DFT results

magnesium silicon nitride in Cm, No. 8 (at the lattice parameters of MgGeN2) was studied in HSE (remark: doubtful), where its directionally averaged hole effective mass (harmonic mean) equals 1.383 m_0.
Within vdW-DF2, gallium sesquitelluride in I41md, No. 109 is found to have a directionally averaged hole effective mass (harmonic mean) of 0.298 m_0. As measured, Ga2Te3 (α, cubic, F-43m) has a hole mass of 0.23 m_e.
Within r²SCAN, Bi2Sr2O2S3 in C2/m, No. 12 is found to have a directionally averaged hole effective mass (harmonic mean) of 0.552 m_0.
Al2IrCoBe8 in P-4m2, No. 115 was studied in LAK, where its directionally averaged hole effective mass (harmonic mean) equals 0.302 m_0.
Within r2SCAN-L, P4Se2S3 in C2/c (remark: doubtful) is found to have a directionally averaged hole effective mass (harmonic mean) of 0.823 m_0.
delafossite AgScO2 in R-3m was studied in PBEsol+U, where its directionally averaged hole effective mass (harmonic mean) equals 0.625 m_0, its G_VRH equals 40.36 GPa, its polycrystalline Young's modulus (Hill) equals 110.3 GPa, its elastic constant C11 equals 211.9 GPa and its elastic constant C12 equals 69.36 GPa.
Within rev-vdW-DF2, Sr2CN2H2 in P-3m1, No. 164 is found to have a directionally averaged hole effective mass (harmonic mean) of 1.334 m_0.
BiIrSe in P213, No. 198 (-1.6% uniaxial strain parallel to [111]) was studied in GLLB-SC, where its directionally averaged hole effective mass (harmonic mean) equals 0.298 m_0.
Within TASK, PoPBr in P3m1 is found to have a directionally averaged hole effective mass (harmonic mean) of 0.287 m_0.
Cd3MnMg4S4Te4 in Cm, No. 8 (uniaxially strained by +4.5% along [010], zero transverse strain) was studied in GGA-PBEsol (remark: doubtful), where its directionally averaged hole effective mass (harmonic mean) equals 0.480 m_0.
C8H6N2O2S4 in P-1, No. 2 was studied in rVV10, where its directionally averaged hole effective mass (harmonic mean) equals 0.744 m_0.
KSrGeO3F in P-6m2 was studied in vdW-DF (remark: doubtful), where its directionally averaged hole effective mass (harmonic mean) equals 1.562 m_0.